With r2SCAN with HSE06 band edges, we obtain for a ZrCr₂/6H-SiC(0001) Schottky contact (remark: this method failed its lab check) an electron Schottky barrier of 0.64 eV and a hole Schottky barrier of 2.27 eV.
Calculations on ErGa3 on 6H-SiC(0001) with r2SCAN with HSE06 band edges (remark: this method failed its lab check; 4f levels left out) yield an electron Schottky barrier of 1.76 eV and a hole Schottky barrier of 1.15 eV.
With HSE06 with r2SCAN's spin-orbit shift, we obtain for monolayer HfSe₃ stacked on monolayer SnS₂ a calculated Eg(SnS₂) of 2.457 eV and a calculated Eg(HfSe₃) of 1.053 eV.
With r2SCAN+rVV10 with HSE06 band edges, we obtain for Pnma LaYO3(100) on Pm-3m BaZrO3(110) a valence band offset Ev(LaYO₃) − Ev(BaZrO₃) of 0.07 eV and a conduction band offset Ec(LaYO₃) − Ec(BaZrO₃) of 1.75 eV.